According to r2SCAN, Lu2VO5 (C2/m, No. 12) has a volume of 12 Å^3/atom.
At the r2SCAN+U level, cubic ZrMo2O8 (P213, No. 198) shows a theoretical energy band gap of 3.9 eV.